DFT results

- InAlSe2 (I-42d), at 1 GPa: WC me* 0.32 m₀
- ScTi4Al5 (P4/mmm), on the lattice of ScTi4In5: DFT (PBEsol) (remark: doubtful) N(E) within ~0.2 eV of EF 1.006 states/eV per atom, largest local magnetic moment (spin contribution) 0.297 μ_B
- Sr2CaMgCl8 (Cmmm), +2% biaxial strain in the (100) plane, other dimensions held: MN12-SX theoretical VBM–CBM gap 5.70 eV
- Mg3HgTeSe3 (Ima2): HSE06 hybrid DFT average volume per atom 28.7 Å³/atom
- Pd5In (Cmmm): vdW-DF-cx N(E) within ~0.2 eV of EF 0.900 states/eV per atom
- TiCoNi2Ge2 (P4mm): PET-OMat-S (machine-learned potential) (remark: doubtful: the cell is unstable against strain in DFT) C44 24.80 GPa, ν_VRH 0.373, longitudinal wave velocity of the polycrystalline aggregate 5.037 km s⁻¹, polycrystalline shear wave velocity 2.269 km s⁻¹, θD from the mean sound velocity 320.8 K
- La2FeTiSe6 (Fm-3m): r2SCAN meta-GGA (remark: doubtful) largest local magnetic moment (spin contribution) 3.115 μ_B
- Li3Zn (Fm-3m): PET-OMAD-S (machine-learned potential) enthalpy of formation -0.08 eV/atom
- MnP2Se2 (P-3m1): rev-vdW-DF2+SOC N(E) within ~0.2 eV of EF 0.598 states/eV per atom, largest local magnetic moment (spin contribution) 2.151 μ_B, largest single-atom μ_orb (magnitude) 0.019 μ_B
- Rb2MoF6 (P-3m1): r2SCAN meta-GGA average volume per atom 16.5 Å³/atom
- Ta3CrAl2C2 (P3m1): r2SCAN meta-GGA N(E) within ~0.2 eV of EF 0.365 states/eV per atom
- Hf2Ag2ZnF14 (C2/m), at 7.5 GPa: DFT (PBEsol) theoretical min. direct gap 0.909 eV